Simulation summary

r²SCAN run on VZr2Si2 [P4/mbm] finished: net magnetic moment μ = 0.0 μ_B/atom
r²SCAN+U run on SnFe2Rb2Si5O16 [P1] finished: net magnetic moment μ = 0.0 μ_B/atom
r²SCAN+D4 run on Al3Ag5F14 [P4/mnc] finished: net magnetic moment μ = 0.0 μ_B/atom
rev-vdW-DF2 run on W2Te3 [C2/m] finished: net magnetic moment μ = 0.0 μ_B/atom
r²SCAN+U run on FeTeO3 [Pnma] finished: net magnetic moment μ = 0.0 μ_B/atom
r²SCAN run on Ga6Ag5O12 [P-3m1] finished: net magnetic moment μ = 0.0 μ_B/atom
r²SCAN+U run on manganese(II) oxide (MnO) [P6_3/mmc] finished: net magnetic moment μ = 0.0 μ_B/atom
r²SCAN+rVV10 run on cadmium tin nitride (CdSnN2) [R-3m] finished: net magnetic moment μ = 0.0 μ_B/atom
HSE06 run on ZnGaAlSiAs4 [P-421m] finished: net magnetic moment μ = 0.0 μ_B/atom
r²SCAN+rVV10 run on ordered In0.5Al0.5S [P6_3mc] finished: net magnetic moment μ = 0.0 μ_B/atom
r²SCAN run on Pt4Zn [I4/m] finished: net magnetic moment μ = 0.0 μ_B/atom
r²SCAN+rVV10 run on TiAu3NaTe4 [P-43m] finished: net magnetic moment μ = 0.0 μ_B/atom
r²SCAN run on CrTi5N6 [C2/m] finished: net magnetic moment μ = 0.0 μ_B/atom
vdW-DF-cx run on SnNF [P-3m1] finished: net magnetic moment μ = 0.0 μ_B/atom
r²SCAN run on rhodium phosphate (RhPO4) [C2/m] finished: net magnetic moment μ = 0.0 μ_B/atom
r²SCAN+rVV10 run on Al4CaSrTe8 [P422] finished: net magnetic moment μ = 0.0 μ_B/atom